First-principles data

* Hf2Ti2AlN3 (space group P-3m1), (0001) plane strained biaxially by -0.75%: DFT-PBEsol length of lattice vector a 3.050 Å, length of lattice vector c 24.11 Å, mass density 8.920 g/cm^3, mean NN distance 2.232 Å, minimum first-shell coordination distance d_min of N 2.073 Å, d_max from N to its first coordination shell 2.238 Å